Calculated properties

r2SCAN gives CaNi4P2 [P42/mnm] a states at the Fermi level of 0.63 per eV per atom.